Compound; Symmetry; System; Method; Result
titanium indium antimonide (Ti6InSb2); P-62m; Bi at the Sb position, 25% Bi-doped; SCAN; density of states within about 0.4 eV of the Fermi level 0.752 states/eV per atom
MgHfZrPd; P4mm; (110) surface, 13.8 Å film; MGGAC; work function 4.0 eV
Pt7Al intermetallic; Fm-3m; Hg at the Al position, substituted fraction x = 1/4; HSE06 hybrid DFT; substitution energy 2.6 eV
yttrium indium nitride (Y6In2N); Fm-3m; -; HSE06 hybrid DFT; density of states within about 0.2 eV of the Fermi level 0.723 states/eV per atom